DFT results

| Crystal | Space group | Functional | Remark | Result |
|---|---|---|---|---|
| rhombohedral S2TlY | R-3m | r2SCAN with spin–orbit coupling | - | undoped conductivity over relaxation time (900 K) 0.00034 ×10¹⁸ per Ω m s |
| perovskite lanthanum tungsten nitride | - | r2SCAN with spin–orbit coupling | The undoped crystal's own electrons and holes change the coefficient by 10 μV/K or more up to 10¹⁸ per cm³ at 900 K, and the second set's often at heavier doping and lower temperature too. Those values hang on the gap, and on giving electrons and holes the same relaxation time. r2SCAN usually makes a gap too narrow. HSE06 gives these bands a gap of 1.91 eV | undoped conductivity over relaxation time (a, 900 K) 0.0048 ×10¹⁸ per Ω m s; undoped conductivity over relaxation time (c, 900 K) 0.0055 ×10¹⁸ per Ω m s |
| HgCd2Se2S | Cmc21 | HSE06 with spin–orbit coupling | - | undoped conductivity over relaxation time (a, 600 K) 7.3e-05 ×10¹⁸ per Ω m s; undoped conductivity over relaxation time (a, 900 K) 0.0050 ×10¹⁸ per Ω m s; undoped conductivity over relaxation time (b, 600 K) 7.6e-05 ×10¹⁸ per Ω m s; undoped conductivity over relaxation time (b, 900 K) 0.0053 ×10¹⁸ per Ω m s; undoped conductivity over relaxation time (c, 600 K) 8.2e-05 ×10¹⁸ per Ω m s; undoped conductivity over relaxation time (c, 900 K) 0.0057 ×10¹⁸ per Ω m s |
| tetragonal AsBiOSr4 | I4mm | r2SCAN with spin–orbit coupling | - | undoped conductivity over relaxation time (a, 600 K) 0.00020 ×10¹⁸ per Ω m s; undoped conductivity over relaxation time (a, 900 K) 0.010 ×10¹⁸ per Ω m s; undoped conductivity over relaxation time (c, 600 K) 2.7e-05 ×10¹⁸ per Ω m s; undoped conductivity over relaxation time (c, 900 K) 0.0014 ×10¹⁸ per Ω m s |
| chalcopyrite silver gallium ditelluride | - | HSE06 with spin–orbit coupling | - | undoped conductivity over relaxation time (600 K) 8.2e-05 ×10¹⁸ per Ω m s; undoped conductivity over relaxation time (900 K) 0.0047 ×10¹⁸ per Ω m s |
| trigonal O2SeSr2TeZn2 | P3m1 | r2SCAN with spin–orbit coupling | - | undoped conductivity over relaxation time (600 K) 2.6e-05 ×10¹⁸ per Ω m s; undoped conductivity over relaxation time (900 K) 0.0022 ×10¹⁸ per Ω m s |
| tetragonal AgBHg2Se4 | I-4 | HSE06 with spin–orbit coupling | - | undoped conductivity over relaxation time (a, 300 K) 7.9e-06 ×10¹⁸ per Ω m s; undoped conductivity over relaxation time (a, 600 K) 0.0093 ×10¹⁸ per Ω m s; undoped conductivity over relaxation time (a, 900 K) 0.14 ×10¹⁸ per Ω m s; undoped conductivity over relaxation time (c, 300 K) 5.2e-06 ×10¹⁸ per Ω m s; undoped conductivity over relaxation time (c, 600 K) 0.0063 ×10¹⁸ per Ω m s; undoped conductivity over relaxation time (c, 900 K) 0.095 ×10¹⁸ per Ω m s |
| BaAuAs | P63/mmc | r2SCAN with spin–orbit coupling | The undoped crystal's own electrons and holes change the coefficient by 10 μV/K or more up to 10²⁰ per cm³ at 300 K, up to 10²⁰ at 600 K and up to 10²⁰ at 900 K, and the second set's often at heavier doping and lower temperature too. Those values, of which some even have their sign reversed, hang on the overlap, and on giving electrons and holes the same relaxation time. r2SCAN can close a real gap | undoped conductivity over relaxation time (a, 300 K) 26 ×10¹⁸ per Ω m s; undoped conductivity over relaxation time (a, 600 K) 30 ×10¹⁸ per Ω m s; undoped conductivity over relaxation time (a, 900 K) 36 ×10¹⁸ per Ω m s; undoped conductivity over relaxation time (c, 300 K) 1.8 ×10¹⁸ per Ω m s; undoped conductivity over relaxation time (c, 600 K) 2.2 ×10¹⁸ per Ω m s; undoped conductivity over relaxation time (c, 900 K) 3.0 ×10¹⁸ per Ω m s |
| orthorhombic AlF6In3 | Fmmm | r2SCAN with spin–orbit coupling | The undoped crystal's own electrons and holes change the coefficient by 10 μV/K or more up to 10¹⁸ per cm³ at 900 K, and the second set's often at heavier doping and lower temperature too. Those values hang on the gap, and on giving electrons and holes the same relaxation time. r2SCAN usually makes a gap too narrow. HSE06 gives these bands a gap of 1.75 eV | undoped conductivity over relaxation time (a, 600 K) 0.00015 ×10¹⁸ per Ω m s; undoped conductivity over relaxation time (a, 900 K) 0.017 ×10¹⁸ per Ω m s; undoped conductivity over relaxation time (b, 600 K) 2.5e-05 ×10¹⁸ per Ω m s; undoped conductivity over relaxation time (b, 900 K) 0.0027 ×10¹⁸ per Ω m s; undoped conductivity over relaxation time (c, 600 K) 1.1e-05 ×10¹⁸ per Ω m s; undoped conductivity over relaxation time (c, 900 K) 0.0013 ×10¹⁸ per Ω m s |
| tetragonal IrNdSi3 | I4mm | r2SCAN with spin–orbit coupling | The undoped crystal's own electrons and holes change the coefficient by 10 μV/K or more up to 10²¹ per cm³ at 300 K, up to 10²¹ at 600 K and up to 10²¹ at 900 K, and the second set's often at heavier doping and lower temperature too. Those values hang on the overlap, and on giving electrons and holes the same relaxation time. In the DFT code and without spin-orbit coupling, HSE06 gives these bands no gap | undoped conductivity over relaxation time (300 K) 320 ×10¹⁸ per Ω m s; undoped conductivity over relaxation time (600 K) 320 ×10¹⁸ per Ω m s; undoped conductivity over relaxation time (900 K) 330 ×10¹⁸ per Ω m s |
| monoclinic CaSc2Se4 | P2/m | r2SCAN with spin–orbit coupling | The undoped crystal's own electrons and holes change the coefficient by 10 μV/K or more up to 10¹⁸ per cm³ at 900 K, and the second set's often at heavier doping and lower temperature too. Those values hang on the gap, and on giving electrons and holes the same relaxation time. r2SCAN usually makes a gap too narrow. HSE06 gives these bands a gap of 1.42 eV | undoped conductivity over relaxation time (600 K) 0.00057 ×10¹⁸ per Ω m s; undoped conductivity over relaxation time (900 K) 0.022 ×10¹⁸ per Ω m s |
| orthorhombic Ca2GePd2 | Fdd2 | HSE06 with spin–orbit coupling | - | undoped conductivity over relaxation time (300 K) 41 ×10¹⁸ per Ω m s; undoped conductivity over relaxation time (600 K) 53 ×10¹⁸ per Ω m s; undoped conductivity over relaxation time (900 K) 65 ×10¹⁸ per Ω m s |
| orthorhombic Cu2RbTaTe4 | Ama2 | r2SCAN with spin–orbit coupling | The undoped crystal's own electrons and holes change the coefficient by 10 μV/K or more up to 10¹⁸ per cm³ at 900 K, and the second set's often at heavier doping and lower temperature too. Those values hang on the gap, and on giving electrons and holes the same relaxation time. r2SCAN usually makes a gap too narrow. HSE06 gives these bands a gap of 1.70 eV | undoped conductivity over relaxation time (a, 900 K) 0.0055 ×10¹⁸ per Ω m s; undoped conductivity over relaxation time (b, 900 K) 0.0014 ×10¹⁸ per Ω m s; undoped conductivity over relaxation time (c, 900 K) 0.0038 ×10¹⁸ per Ω m s |
| rhombohedral BO3Rh | R-3c | r2SCAN with spin–orbit coupling | The undoped crystal's own electrons and holes change the coefficient by 10 μV/K or more up to 10¹⁸ per cm³ at 900 K, and the second set's often at heavier doping and lower temperature too. Those values hang on the gap, and on giving electrons and holes the same relaxation time. r2SCAN usually makes a gap too narrow. HSE06 gives these bands a gap of 3.13 eV | undoped conductivity over relaxation time (900 K) 0.0020 ×10¹⁸ per Ω m s |
| pyrargyrite (silver orthothioantimonite) | R3c | HSE06 with spin–orbit coupling | - | undoped conductivity over relaxation time (a, 900 K) 0.00025 ×10¹⁸ per Ω m s; undoped conductivity over relaxation time (c, 900 K) 0.00020 ×10¹⁸ per Ω m s |
| rhombohedral Ba3Bi2S4Te2 | R-3m | HSE06 with spin–orbit coupling | - | undoped conductivity over relaxation time (a, 300 K) 0.0036 ×10¹⁸ per Ω m s; undoped conductivity over relaxation time (a, 600 K) 0.18 ×10¹⁸ per Ω m s; undoped conductivity over relaxation time (a, 900 K) 0.77 ×10¹⁸ per Ω m s |